First-principles data

SnSi₆C (P3m1), point defect Ge_Sn, 1 in 4
functional: MS-PBEl
remark: doubtful
density of states within about 0.4 eV of the Fermi energy: 0.103 states/eV per atom

W3ReS7Se (P3m1), Te substituting for S (site 7 of 7), 1 in 21
functional: HSE06+D3(BJ)
density of states within about 0.4 eV of the Fermi energy: 0.144 states/eV per atom

CuTi₁₀Sb₅ (C2), neutral point defect Hᵢ, 32-atom cell
functional: optPBE-vdW
density of states within about 0.4 eV of the Fermi energy: 0.938 states/eV per atom

Ti₂MnO₄ (I4₁/amd), neutral point defect Hᵢ, 28-atom cell
functional: DFT (r2SCAN)
remark: doubtful
density of states within about 0.4 eV of the Fermi energy: 0.371 states/eV per atom
spin polarization around the Fermi energy: -4.81 %
net spin magnetisation per cell: 20.86 μ_B
largest local spin magnetic moment μ_spin: 4.373 μ_B

V (Pm-3n), neutral V vacancy (12-fold site), 32-atom cell
functional: DFT (r2SCAN)
density of states within about 0.4 eV of the Fermi energy: 1.326 states/eV per atom

Al₂GaAu₃ (P2₁/m), neutral point defect V_Au (next to 3 Al, 3 Au and 3 Ga), 24-atom cell
functional: DFT (r2SCAN)
density of states within about 0.4 eV of the Fermi energy: 0.275 states/eV per atom

2H-NbS₂, point defect Gd_Nb, 1 in 8
functional: AM05+U+SOC
density of states within about 0.4 eV of the Fermi energy: 0.632 states/eV per atom
largest local spin magnetic moment μ_spin: 6.853 μ_B
maximum absolute site-resolved orbital moment m_orb: 0.007 μ_B

Pt₅Mn (C2/m)
functional: DFT (r2SCAN)
remark: not the ground state
density of states within about 0.4 eV of the Fermi energy: 0.976 states/eV per atom
spin polarization around the Fermi energy: 15.17 %
polycrystalline shear modulus in the Voigt-Reuss-Hill approximation: 73.59 GPa
Young's modulus (Voigt–Reuss–Hill average): 200.0 GPa
largest local spin magnetic moment μ_spin: 4.184 μ_B
Hill-averaged Poisson ratio: 0.359

AlTi₂C (R3̄m), neutral point defect Nᵢ, 28-atom cell
functional: optPBE-vdW
density of states within about 0.4 eV of the Fermi energy: 0.484 states/eV per atom

Hf3Zr3AlBi2 (P-62m, #189), neutral aluminum-on-bismuth antisite, 27 atoms per supercell
functional: LAK
density of states within about 0.4 eV of the Fermi energy: 0.505 states/eV per atom

AgPt₃La₂Si₄ (P4̄m2), neutral point defect V_Si (site 1 of 3), 40-atom cell
functional: DFT-PBEsol
density of states within about 0.4 eV of the Fermi energy: 0.480 states/eV per atom

W₅Ta₄ (I4/mmm), vanadium substitutional on tungsten (next to 8 W), 1 in 15
functional: vdW-DF3-opt2
density of states within about 0.4 eV of the Fermi energy: 0.730 states/eV per atom

trigonal ErH₃
functional: DFT-PBEsol
density of states within about 0.4 eV of the Fermi energy: 0.908 states/eV per atom
spin polarization around the Fermi energy: -94.26 %
largest local spin magnetic moment μ_spin: 2.755 μ_B

ScCu6Si2 (P4/mmm), neutral Si vacancy, 36-atom cell
functional: SG4
density of states within about 0.4 eV of the Fermi energy: 0.372 states/eV per atom

Mn₂TiS₆ (P3̄m1), point defect P_S (site 2 of 3), 1 in 24
functional: rVV10
density of states within about 0.4 eV of the Fermi energy: 0.374 states/eV per atom
spin polarization around the Fermi energy: -17.59 %
net spin magnetisation per cell: 22.9 μ_B
largest local spin magnetic moment μ_spin: 2.849 μ_B

Al₂VTi (I4/mmm), neutral point defect Ti_V, 36-atom cell
functional: DFT (r2SCAN)
density of states within about 0.4 eV of the Fermi energy: 0.640 states/eV per atom

Mg2CoZn3 (R-3m), neutral Mg-on-Co antisite, 24-atom cell
functional: DFT-PBEsol
density of states within about 0.4 eV of the Fermi energy: 0.422 states/eV per atom
spin polarization around the Fermi energy: -3.25 %
net spin magnetisation per cell: 0.409 μ_B
largest local spin magnetic moment μ_spin: 0.136 μ_B

PdPtF₅ (C2/c)
functional: AM05
density of states within about 0.4 eV of the Fermi energy: 0.497 states/eV per atom

Pt₂BaP (I4₁/amd)
functional: SG4
density of states within about 0.4 eV of the Fermi energy: 0.386 states/eV per atom

PdPt₂Si₄ (R3̄m), point defect Au_Pt, 1 in 8
functional: HSE12s
density of states within about 0.4 eV of the Fermi energy: 0.253 states/eV per atom

SbAsAg2Se4 (P2/m)
functional: DFT-PBEsol
density of states within about 0.4 eV of the Fermi energy: 0.199 states/eV per atom
energy relative to the composition-weighted average of SbAgSe₂ and AsAgSe₂ in their R3̄m forms: 9.550 meV/atom

Si₅C (P2/m), point defect Ga_Si (site 3 of 5), 1 in 20
functional: DFT (LDA)
density of states within about 0.4 eV of the Fermi energy: 0.165 states/eV per atom

Co7Ni (Fm-3m)
functional: MS0
density of states within about 0.4 eV of the Fermi energy: 0.662 states/eV per atom
spin polarization around the Fermi energy: -54.52 %
largest local spin magnetic moment μ_spin: 1.774 μ_B

Co₆Sc₂B (Fm3̄m), neutral point defect B_Co, 36-atom cell
functional: DFT (r2SCAN)
density of states within about 0.4 eV of the Fermi energy: 0.716 states/eV per atom
spin polarization around the Fermi energy: -67.49 %
net spin magnetisation per cell: 15.31 μ_B
largest local spin magnetic moment μ_spin: 1.610 μ_B

Cu₄YCa₂Ge₄ (C2/m)
functional: HSE12s
density of states within about 0.4 eV of the Fermi energy: 0.350 states/eV per atom

Rh₃BaGe₂ (P6/mmm)
functional: optB86b-vdW
density of states within about 0.4 eV of the Fermi energy: 0.363 states/eV per atom

IrNb₃ (Pm3̄n), point defect Sb_Nb, 1 in 24
functional: DFT (r2SCAN)
density of states within about 0.4 eV of the Fermi energy: 0.671 states/eV per atom

Hf₂CSn (R3̄m)
functional: DFT-PBEsol
density of states within about 0.4 eV of the Fermi energy: 0.461 states/eV per atom

Pd₃PtLa₄ (Pmm2), neutral point defect V_La (next to 3 Pd and 4 Pt), 32-atom cell
functional: DFT (r2SCAN)
density of states within about 0.4 eV of the Fermi energy: 0.710 states/eV per atom

In₈AuY₂ (P4/mmm), neutral point defect Yᵢ, 33-atom cell
functional: hybrid DFT (HSE06)
density of states within about 0.4 eV of the Fermi energy: 0.362 states/eV per atom

Mo₅W₁₁ (Pm), neutral point defect V_W (site 3 of 8), 32-atom cell
functional: DFT-PBEsol
density of states within about 0.4 eV of the Fermi energy: 0.514 states/eV per atom

Ca3Ir2Ga (R-3c), Li substituting for Ga, 1 in 4
functional: r²SCAN+SOC
density of states within about 0.4 eV of the Fermi energy: 0.485 states/eV per atom